ωB97M-V/SMD//B3LYP-D4 with no outer waters gives the [TaO(HPO4)(OH)3(H2O)]²⁻ dianion in the aqueous phase (distorted octahedral, singlet, ligand bound by 1 phosphoryl O, protonated at phosphoryl O; ligand, in any protonation state: phosphate) a WBO(Ta–O, ligand phosphoryl) of 0.59, a Ta–oxo Wiberg bond index of 1.65, a lowest Ta–hydroxide bond order (Wiberg) of 0.58, a max Wiberg BO for Ta–hydroxo bonds of 0.78 and a Ta–O(H2O) WBI of 0.20.